Calculated properties

Si-I, As-vacancy complex (As_Si–V_Si), charge 0, spin 1/2, about Cs symmetry, nucleus: Si with 4 Si at 2.36 Å, 3.82 Å from the atom with the most spin by DD-PBE0 on HSE06 geometries (remark: the isotropic part lacks core polarization) -> isotropic ²⁹Si hyperfine coupling a -24.4 MHz, axial ²⁹Si hyperfine coupling b (A∥ = a + 2b) -4.82 MHz